Calculated properties

crystal	case	theory	remark	result
bare Mo(110)	MoCl5 adsorbed on a full inhibitor layer of pentanenitrile (bound by BuCN → C5H8N* + ½ H2; 2.6 per nm²), less one molecule per cell,, 1.54 nm² cell, gas at 10 Pa	transition-state theory on rev-vdW-DF2//r2SCAN+rVV10	not checked against measurements; with estimated vibrations	common logarithm of the fraction of sites occupied by the intact molecule at equilibrium at 400 °C, disregarding reactions 0.0
amorphous SiO2 with 4.1×10¹⁴ OH/cm²	tricarbonyl(trimethylenemethane)ruthenium adsorbed on a full inhibitor layer of (dimethylamino)trimethylsilane (bound by SiMe3(NMe2) + H* → SiC3H9* + C2H7N; 2.8 per nm²), less one molecule per cell,, 1.45 nm² cell, gas at 10 Pa	transition-state theory on rev-vdW-DF2//r2SCAN+rVV10	not checked against measurements; one patch of a glass that a learned potential made; the slab has a lower form; with estimated vibrations	common logarithm of the fraction of sites occupied by the intact molecule at equilibrium at 250 °C, disregarding reactions -9.4
amorphous HfO2 with 6.7 OH per nm²	CF3COOH adsorbed, 1.19 nm² cell, gas at 10 Pa	transition-state theory on rev-vdW-DF2//r2SCAN+rVV10	not checked against measurements; one patch of a glass that a learned potential made	common logarithm of the fraction of sites occupied by the intact molecule at equilibrium at 250 °C, disregarding reactions -4.8
bare W(110)	bis(cyclopentadienyl)dihydridomolybdenum adsorbed on a full inhibitor layer of bis(dimethylamino)dimethylsilane (bound by SiMe2(NMe2)2 → SiC4H12N* + C2H6N*; 1.3 per nm²), 1.48 nm² cell, gas at 10 Pa	transition-state theory on r2SCAN+rVV10	not checked against measurements; with estimated vibrations	common logarithm of the fraction of sites occupied by the intact molecule at equilibrium at 250 °C, disregarding reactions -7.3
a-Si3N4 surface bearing 4.3 NH2 groups and 4.3 NH groups per nm²	(1-ethyl-1,4-cyclohexadiene)(ethylbenzene)ruthenium adsorbed on a full inhibitor layer of acetylacetone (enol) (bound by Hacac + NH2* → C5H7O2* + NH3; 3.4 per nm²), 1.16 nm² cell, gas at 10 Pa	transition-state theory on r2SCAN+rVV10	not checked against measurements; crowded by its periodic images; one patch of a glass that a learned potential made; the slab has a lower form; with estimated vibrations	common logarithm of the fraction of sites occupied by the intact molecule at equilibrium at 250 °C, disregarding reactions -7.4
amorphous Al2O3 with 7.2×10¹⁴ OH/cm²	bis(ethylcyclopentadienyl)ruthenium adsorbed on a full inhibitor layer of ethanol (bound by EtOH + OH* → C2H5O* + H2O; 5.4 per nm²), 1.11 nm² cell, gas at 10 Pa	transition-state theory on rev-vdW-DF2//r2SCAN+rVV10	not checked against measurements; one patch of a glass that a learned potential made; the slab has a lower form; with estimated vibrations	common logarithm of the fraction of sites occupied by the intact molecule at equilibrium at 250 °C, disregarding reactions -8.8
pristine TiN(100)	SiH2I2 adsorbed on a full inhibitor layer of butanethiol (bound by BuSH → C4H9S* + ½ H2; 5.6 per nm²), less one molecule per cell,, 1.78 nm² cell, gas at 10 Pa	transition-state theory on rev-vdW-DF2//r2SCAN+rVV10	not checked against measurements; the reference layer relaxed to a lower form; with estimated vibrations	common logarithm of the fraction of sites occupied by the intact molecule at equilibrium at 400 °C, disregarding reactions -11.0
bare Ru(0001)	tricarbonyl(1,3-cyclohexadiene)ruthenium adsorbed on a full inhibitor layer of pyridine (bound by pyridine → pyridine*; 2.5 per nm²), less one molecule per cell,, 1.57 nm² cell, gas at 10 Pa	transition-state theory on rev-vdW-DF2//r2SCAN+rVV10	not checked against measurements; with estimated vibrations	common logarithm of the fraction of sites occupied by the intact molecule at equilibrium at 250 °C, disregarding reactions 0.0